- H (space group Pa-3): r2SCAN+rVV10 avg. Bader charge (H) 0.00 e
- Y-Rh-Ir-Sn compound Y3Rh2IrSn3 (space group P-62m): DFT-r2SCAN avg. Bader charge (Y) 1.68 e, avg. Bader charge (Rh) -1.58 e, avg. Bader charge (Ir) -1.63 e, avg. Bader charge (Sn) -0.09 e
- KCu2F8 (space group I422): DFT-r2SCAN avg. Bader charge (K) 0.93 e, avg. Bader charge (Cu) 1.66 e, avg. Bader charge (F) -0.53 e
- Mg-Rh-Ga compound Mg5Rh4Ga2 (space group P-1): DFT-r2SCAN avg. Bader charge (Mg) 1.50 e, avg. Bader charge (Rh) -2.01 e, avg. Bader charge (Ga) 0.27 e
- Ba-Pd-Sn compound Ba2Pd4Sn3 (space group Cmce): DFT-r2SCAN avg. Bader charge (Ba) 1.20 e, avg. Bader charge (Pd) -0.69 e, avg. Bader charge (Sn) 0.12 e
- La2Au4Al3Ge (space group P-4m2): DFT-r2SCAN avg. Bader charge (La) 1.60 e, avg. Bader charge (Au) -2.00 e, avg. Bader charge (Al) 1.59 e, avg. Bader charge (Ge) 0.01 e
- chromium rhodium selenide (CrRh3Se4) (space group P-43m): DFT-r2SCAN avg. Bader charge (Cr) 1.00 e, avg. Bader charge (Rh) 0.06 e, avg. Bader charge (Se) -0.29 e
- CmCl3 (space group P6_3/m): DFT-r2SCAN Bader partial charge averaged over Cm sites 2.09 e, avg. Bader charge (Cl) -0.70 e
- barium gold germanide (Ba2AuGe) (space group P2_1/m): DFT-r2SCAN avg. Bader charge (Ba) 1.20 e, avg. Bader charge (Au) -1.22 e, avg. Bader charge (Ge) -1.17 e
- barium silver gallium telluride (BaAg2GaTe4) (space group I-42m): r2SCAN+rVV10 avg. Bader charge (Ag) 0.18 e, avg. Bader charge (Ba) 1.42 e, avg. Bader charge (Ga) 0.69 e, avg. Bader charge (Te) -0.62 e
- C33H34BLiN2O6 (space group P1): r2SCAN+rVV10 avg. Bader charge (Li) 0.90 e, avg. Bader charge (B) 2.31 e, avg. Bader charge (C) 0.17 e, avg. Bader charge (O) -1.31 e, avg. Bader charge (N) -1.30 e, avg. Bader charge (H) 0.05 e
- Ba-Au-In compound BaAu2In (space group R-3m): DFT-r2SCAN avg. Bader charge (Ba) 1.35 e, avg. Bader charge (Au) -0.90 e, avg. Bader charge (In) 0.44 e
- TiCuGeAs (space group P4/nmm): DFT-r2SCAN avg. Bader charge (Ti) 1.42 e, avg. Bader charge (Cu) 0.11 e, avg. Bader charge (Ge) -0.51 e, avg. Bader charge (As) -1.01 e
- Nb-V-Mn-Ni compound NbVMnNi9 (space group R3m): DFT-r2SCAN avg. Bader charge (Nb) 1.27 e, avg. Bader charge (V) 1.16 e, avg. Bader charge (Mn) 0.77 e, avg. Bader charge (Ni) -0.36 e
- Ta-Nb-Mo-Cr compound TaNbMoCr (space group F-43m): DFT-r2SCAN avg. Bader charge (Ta) 0.35 e, avg. Bader charge (Nb) 0.56 e, avg. Bader charge (Mo) -0.78 e, avg. Bader charge (Cr) -0.13 e
- Ba6Co7F26 (space group Cm): r2SCAN+U avg. Bader charge (Ba) 1.74 e, avg. Bader charge (Co) 1.53 e, avg. Bader charge (F) -0.81 e
- Y-Ru-Ir-Ga compound Y2RuIrGa (space group Imm2): DFT-r2SCAN avg. Bader charge (Y) 1.64 e, avg. Bader charge (Ru) -1.40 e, avg. Bader charge (Ir) -1.85 e, avg. Bader charge (Ga) -0.04 e
- LaZnAsO (space group R-3m): DFT-r2SCAN avg. Bader charge (La) 1.99 e, avg. Bader charge (Zn) 0.58 e, avg. Bader charge (As) -1.19 e, avg. Bader charge (O) -1.38 e
- calcium platinum zinc phosphide (Ca3Pt2Zn2P4) (space group P-3m1): DFT-r2SCAN avg. Bader charge (Ca) 1.46 e, avg. Bader charge (Pt) -0.93 e, avg. Bader charge (Zn) 0.63 e, avg. Bader charge (P) -0.95 e
- Li2AgBrCl2 (space group Cmc2_1): DFT-r2SCAN avg. Bader charge (Li) 0.90 e, avg. Bader charge (Ag) 0.55 e, avg. Bader charge (Br) -0.69 e, avg. Bader charge (Cl) -0.83 e
- barium chromium vanadium oxide (BaCrV2O8) (space group P-3m1): r2SCAN+U avg. Bader charge (Ba) 1.69 e, avg. Bader charge (Cr) 2.19 e, avg. Bader charge (V) 2.28 e, avg. Bader charge (O) -1.06 e
- KGeI2Cl (space group P2_1/m): r2SCAN+rVV10 avg. Bader charge (K) 0.85 e, avg. Bader charge (Ge) 0.91 e, avg. Bader charge (I) -0.55 e, avg. Bader charge (Cl) -0.65 e
- La-Zn-Al compound La3Zn4Al4 (space group Immm): DFT-r2SCAN avg. Bader charge (La) 1.39 e, avg. Bader charge (Zn) -1.33 e, avg. Bader charge (Al) 0.28 e
- FePSe (space group P2_1/c): DFT-r2SCAN avg. Bader charge (Fe) 0.47 e, avg. Bader charge (P) -0.13 e, avg. Bader charge (Se) -0.34 e
- C10H9Cl2N3Zn (space group P-1): r2SCAN+rVV10 avg. Bader charge (Zn) 1.19 e, avg. Bader charge (C) 0.30 e, avg. Bader charge (N) -1.36 e, avg. Bader charge (H) 0.14 e, avg. Bader charge (Cl) -0.68 e
- zirconium rhodium boride (ZrRh3B) (space group Pm-3m): DFT-r2SCAN avg. Bader charge (Zr) 1.87 e, avg. Bader charge (Rh) -0.63 e, avg. Bader charge (B) 0.02 e
- barium magnesium hydride (Ba6Mg7H26) (space group Immm): DFT-r2SCAN avg. Bader charge (Ba) 1.45 e, avg. Bader charge (Mg) 1.66 e, avg. Bader charge (H) -0.78 e
- La4SeBr5 (space group C2/m): r2SCAN+rVV10 avg. Bader charge (La) 1.46 e, avg. Bader charge (Se) -1.85 e, avg. Bader charge (Br) -0.80 e
- Y-Al compound YAl5 (space group P6_322): DFT-r2SCAN avg. Bader charge (Y) 1.41 e, avg. Bader charge (Al) -0.28 e
- C16H12BrFO2S (space group P-1): r2SCAN+rVV10 avg. Bader charge (C) 0.06 e, avg. Bader charge (H) 0.07 e, avg. Bader charge (O) -1.24 e, avg. Bader charge (S) 1.41 e, avg. Bader charge (Br) -0.10 e, avg. Bader charge (F) -0.69 e
- Fe5Nb(PO4)6 (space group P1): r2SCAN+U avg. Bader charge (Fe) 1.88 e, avg. Bader charge (Nb) 2.98 e, avg. Bader charge (P) 3.90 e, avg. Bader charge (O) -1.49 e
- CsTlNpSe3 (space group P21/m): r2SCAN+rVV10 avg. Bader charge (Cs) 0.78 e, avg. Bader charge (Tl) 0.48 e, avg. Bader charge (Np) 1.90 e, avg. Bader charge (Se) -1.05 e